Calculated properties

Within HISS, a Ge vacancy near the SiO₂/strained Si₀.₅Ge₀.₅(001) interface (in-plane lattice parameter of Si) (at a depth of 3.3 Å in the Si₀.₅Ge₀.₅ from interface 2, with 2 Ge + 2 Si as nearest neighbors) (remark: one site in one model; a nearby site is lower; a lower state of another sort isn't counted; not converged with the cell's size; the same calculation in HSE06 missed its lab check) is found to have an effective U for charge state 0 of 0.09 eV.